DFT results

* gallium telluride (GaTe), freestanding sheet, -2.4% biaxial strain in its plane: PBE energy relative to the unstrained cell 10.60 meV/atom, mean in-plane stress, positive in tension -1.836 N/m
* In4Se3S (P3m1), +6.75% shear strain between [11-20] and [0001]: rev-vdW-DF2 energy relative to the unstrained cell 2.753 meV/atom, shear stress 0.364 GPa
* MnFeCo₆ (P4/mmm, no. 123), +1.6% biaxial strain in the (110) plane, other dimensions held: MEAM (force field) energy relative to the unstrained cell 7.866 meV/atom, mean in-plane stress, positive in tension 6.734 GPa
* RuCo2NiSi8 (Cm), +4.5% shear strain between [001] and [010]: PBEsol (remark: doubtful) energy relative to the unstrained cell 5.150 meV/atom
* Ga₃Al₄PAs₆ (Cm, no. 8), +2% biaxial strain in the (100) plane: PET-MAD-S 1.6 (machine-learned potential) energy relative to the unstrained cell 8.227 meV/atom, mean in-plane stress, positive in tension 2.866 GPa
* BaPbTi₂O₆ (Pmm2, no. 25), -1.5% biaxial strain in the (100) plane: PBE energy relative to the unstrained cell 2.362 meV/atom, mean in-plane stress, positive in tension -1.874 GPa
* TaNbAs₂ (Imm2, no. 44), +2.4% biaxial strain in the (100) plane, other dimensions held: MACE-MPA-0+D3(BJ) (machine-learned potential) energy relative to the unstrained cell 25.98 meV/atom, mean in-plane stress, positive in tension 9.486 GPa
* Cd₂HgS₃ (I4̄m2, no. 119), +1% biaxial strain in the (001) plane: PET-OMat-S+D3(BJ) (machine-learned potential) energy relative to the unstrained cell 0.666 meV/atom, mean in-plane stress, positive in tension 0.411 GPa
* In₃PAsSb (Cm, no. 8), -1.2% biaxial strain in the (100) plane: SevenNet-l3i5 (machine-learned potential) energy relative to the unstrained cell 2.250 meV/atom, mean in-plane stress, positive in tension -0.985 GPa
* InVN₂Cl₂ (Cm, no. 8), -1% biaxial strain in the (100) plane: LDA energy relative to the unstrained cell 1.403 meV/atom, mean in-plane stress, positive in tension -1.322 GPa
* SnSi₄C₅ (R3m, no. 160), +4.5% biaxial strain in the (0001) plane: MACE-MPA-0+D3(BJ) (machine-learned potential) energy relative to the unstrained cell 60.60 meV/atom, mean in-plane stress, positive in tension 17.25 GPa
* beta-cristobalite silica (Fd3̄m, no. 227), -1.2% uniaxial strain along [001]: PBE+D3(BJ) energy relative to the unstrained cell 0.578 meV/atom, uniaxial stress, positive in tension -0.866 GPa
* D023 HfAl3 (I4/mmm), +2.25% biaxial strain in the (100) plane, other dimensions held: PET-MAD-S 1.6 (machine-learned potential) energy relative to the unstrained cell 12.58 meV/atom, mean in-plane stress, positive in tension 5.108 GPa
* copper tungsten sulfide (Cu₂WS₄), freestanding sheet, +1% biaxial strain in its plane: PBEsol energy relative to the unstrained cell 1.451 meV/atom, mean in-plane stress, positive in tension 0.640 N/m
* TaMo₆ (Fmmm, no. 69), +3% uniaxial strain along [010], other dimensions held: PBE (remark: doubtful) energy relative to the unstrained cell 16.18 meV/atom
* arsenic triselenide (As₂Se₃) (C2/m, no. 12), +1.5% biaxial strain in the (100) plane: MACE-MPA-0+D3(BJ) (machine-learned potential) energy relative to the unstrained cell 2.289 meV/atom, mean in-plane stress, positive in tension 0.980 GPa